Computed values

underdense amorphous InGaZnO<sub>4</sub> of density 5.53 g/cm³, O atom (bonded to 1 In, 1 Ga and 2 Zn; 2.88 Å from the defect) at an O vacancy holding one H (charge -1; as H on metal; the missing O was bonded to 2 In and 1 Ga; nearest metals In at 1.4 Å, In at 2.1 Å, Ga at 2.7 Å, Ga at 3.2 Å and Zn at 3.2 Å) | r²SCAN (remark: not checked against measurements; a learned potential made the glass; it may ionize in a larger cell; metals trap two of the electrons, and in HSE06 such forms are almost never as stable as charge +1; without the cell's charged background, about 0.2 eV higher per unit of positive charge; with the core hole its sign may differ) | initial-state ΔBE(O 1s) vs. the O mean in the defect-free film: 0.34 eV | O 1s binding energy shift in the initial-state approximation, relative to the same atom without the defect: -0.15 eV